Calculated properties

## Co2Hf3Si3 [Cmcm, #63]
SevenNet-l3i5 (machine-learned potential) results
ΔH_f: -0.87 eV/atom

## TaNb4VN6 [P-6]
r2SCAN meta-GGA results
ΔH_f: -1.33 eV/atom